{"formula": "amorphous InGaZnO4", "case": "O atom (bonded to 1 In, 1 Ga and 2 Zn; 3.17 Å from the defect) at an O vacancy (charge +2; the missing O was bonded to 2 In, 1 Ga and 1 Zn; nearest metals Zn at 2.5 Å, In at 2.5 Å, Ga at 2.7 Å, In at 2.8 Å and Zn at 3.1 Å)", "xc": "r2SCAN meta-GGA", "remark": "not checked against measurements; a learned potential made the glass; without the cell's charged background, about 0.2 eV higher per unit of positive charge; with the core hole its sign may differ", "O 1s BE shift (initial state only) vs. mean O BE of the defect-free film [eV]": -0.01, "O 1s binding energy shift in the initial-state approximation, relative to the same atom without the defect [eV]": -0.04}